Computed values

When the reaction Zn* + 2 F* + en(g) → Zn vacancy + ZnF2(en)(g) (en = ethylenediamine) at a top Zn atom (originally bonded to 4 F and 1 O) on (101̄0) surface of fluorinated wurtzite-type ZnO, 11.9 F atoms/nm² (1.34 nm² surface cell) is calculated with HSE06-D3(BJ)//r²SCAN+rVV10 (remark: not checked against measurements; the surface is metastable, as it has a lower form), the ΔE_overall per atom removed is 0.99 eV. We ran HSE06 on r²SCAN geometries on an In atom (bonded to 5 O at 2.04 to 2.28 Å) in low-density a-InGaZnO₄ model with ρ = 5.53 g·cm⁻³ (defect-free quenched configuration #8) (remark: such values missed their lab check, which had only other elements; a learned potential made the glass) and found that its nuclear quadrupole interaction constant C_Q(¹¹⁵In) is 326 MHz. We ran GGA-PBEsol on Ca-doped polar orthorhombic (Pca2_1) ZrO₂ with Ca on 3.12% of cation sites, compensating vacancies on 1.56% and uncompensated vacancies on 1.56% of the O sites (unstressed, a single quasi-random Zr₃₁CaO₆₂ supercell, uniform P reversal in which polar and spacer layers trade places) (remark: not checked against measurements) and found that its switching barrier E_b is 37.6 meV per formula unit, its ΔE between final and initial polarization states, E_final − E_initial, with dopants kept on their original sites is 17.1 meV per formula unit and its spontaneous polarization P_s (half the switched charge along c) is 53.4 μC/cm². When Agᵢ in alpha-quartz SiO₂ (P3₂21) (charge +2, spin 1/2, about C2 symmetry, nucleus: O with 2 Si at 1.69 Å and 1 Ag at 2.06 Å, 2.06 Å from the atom with the most spin, mean of 2 alike) is calculated with r²SCAN on HSE06 geometries, the quadrupolar coupling constant χ of oxygen-17 is 5.99 MHz and the Voronoi spin population of the atom is 0.128 electrons. We ran r²SCAN+rVV10 on the tetragonal (P42/nmc) phase of Hf₀.₅Zr₀.₅O₂ doped with Y on 6.25% of cation sites, with 1.56% of the O sites vacant for charge compensation (epitaxial constraint: polar phase (111), biaxial strain 0%, orientation of lowest energy for this phase, 1 SQS, Hf₁₅Zr₁₅Y₂O₆₃) and found that its average effective coordination number of O is 3.4 and its d_mean(O), bond length is 2.156 Å. When the gas-phase DEA reaction InCl(NH₂)₂ + e⁻ → In(NH₂)₂⁻ + Cl is calculated with CCSD(T)//ωB97X-D3(BJ) (remark: not checked against measurements), the thermochemical threshold at 0 K is 2.18 eV. We ran scalar-relativistic MP2 on an isolated pair of neutral Ni and Hg atoms (lowest electronic state found, head-on collision, by centre-of-mass energy) (remark: not checked against measurements) and found that its classical turning point at 30 eV is 1.400 Å, its classical turning point at 100 eV is 1.131 Å and its classical turning point at 300 eV is 0.889 Å. When nitrogen substituting for oxygen in amorphous gallium zinc oxide with Ga:Zn = 1:1 (q = -1, nitride configuration, d(N–Ga) = 1.89 Å, d(N–Zn) = 1.90, 1.93, 1.94 Å) is calculated with r²SCAN (remark: a learned potential made the glass), the maximum harmonic wavenumber ν̃_max of the defect atoms, host held fixed is 717 cm⁻¹ and the AIM charge q(N) of that atom is -1.54 e. We ran r²SCAN+rVV10//rev-vdW-DF2 on the reaction CCHCH₂CCCHCHC* + O* → CCHCHCCCH₂CC* + OH* on the Ir(211) surface (remark: not checked against measurements) and found that its surface reaction energy ΔE, each adsorbate in its own cell is 0.52 eV. When a Ga atom (bonded to 4 O; 2.46 Å from the defect) at interstitial H (charge -1; as a hydroxyl; nearest metals Zn at 2.4 Å, Ga at 2.5 Å, In at 2.6 Å, In at 2.7 Å and In at 2.8 Å) in amorphous In-Ga-Zn-O (In:Ga:Zn = 5:1:3) is calculated with r²SCAN (remark: such values missed their lab check; a learned potential made the glass; metals trap two of the electrons, and in HSE06 such forms are almost never as stable as charge +1), the quadrupole interaction constant C_Q of the ⁷¹Ga nucleus is 21.1 MHz and the quadrupole asymmetry parameter η is 0.51. When the reaction GeH4 → GeH3* + H* (with the H going to the surface's N or O, opening one of the surface's Si-N bonds) on amorphous Si₂N₂O (1.7 NH₂/nm², 3.4 OH/nm², 3.4 NH/nm²) (1.18 nm² supercell) is calculated with r²SCAN+rVV10 (remark: an unconfirmed saddle; one patch of a glass that a learned potential made; the slab has a lower form), the d_TS(H–N) of the bond formed in the reaction is 1.04 Å, the d_TS(Ge–Si) of the bond formed in the reaction is 3.47 Å, the Ge–H separation at the saddle point for the bond that breaks is 2.55 Å, the N–Si separation at the saddle point for the bond that breaks is 1.87 Å and the lower bound on ν_imag of the transition state is 46 cm⁻¹. We ran dielectric-dependent range-separated hybrid r²SCAN on an adatom of In on free-standing monolayer 2H-MoS2 and found that its most stable charge state for E_F at midgap is 1 e, its highest stable charge state is 1 e and its lowest accessible stable charge state q is 0.00 e. We ran r²SCAN on Ru (P6₃/mmc) (fully relaxed (112̄2)[112̄3̄] shear deformation) and found that its true shear stress at a shear strain of 19.2% is 23.2 GPa and its true shear stress at a shear strain of 21% is 21.2 GPa. We ran r²SCAN+rVV10 on Cu_Al in ordered In₀.₇₅Al₀.₂₅As (P4̄3m) (atomically ordered alloy) (remark: this charge state isn't settled) and found that its r_min(Cu–As), charge state q = 0 is 2.36 Å and its Cu displacement from the ideal lattice site, charge state 0 is 0.07 Å. We ran HSE on V_N near the Al₂O₃/Al₀.₂₅Ga₀.₇₅N(0001) interface (1.5 Å into Al₀.₂₅Ga₀.₇₅N from interface 1, Ga face (0001) of Al₀.₂₅Ga₀.₇₅N against Al₂O₃, site bonded to 1 Al + 3 Ga) (remark: one site in one model; one charge is only metastable; the defect moves or rebonds away from this site; this method missed its lab check; includes rebonding) and found that its optical (vertical) defect level for charge 0 → +1, referenced to the valence band edge of Al₀.₂₅Ga₀.₇₅N is 2.21 eV, its Franck-Condon shift in the final state of the 0 → +1 charge transition is 1.96 eV and its configuration coordinate displacement ΔQ for the +1/0 transition is 14.5 amu^½ Å. We ran DD-r²SCAN on As_Si in β-Si₃N₄ (N↑ − N↓ equivalent to 1 μB at q = 0 and 0 μB at q = -1, higher-lying local minimum at q = 0) (remark: it has rearranged away from the named sites; one charge is never the lowest (negative U); such values missed their lab check) and found that its spectral width of the emission at T = 0 K (e⁻ capture, initial q = 0) is 0.70 eV and its PL FWHM (0 K, hole capture, initial charge -1) is 0.67 eV.